Simulation summary

Crystal	Symmetry	Theory	Remark	Elastic constant C44 [GPa]	Poisson's ratio (Hill average)
ordered W$_{0.5}$Mo$_{0.5}$STe	P$\bar{6}$m2, No. 187	PBE+D3(BJ)	doubtful	27.89	0.291